zinc-blende GaAs, Co at an interstitial site (Co_i) | DFT-HSE06 (remark: this charge state isn't settled) | Co–Ga nearest-neighbour bond length for charge +1 2.54 Å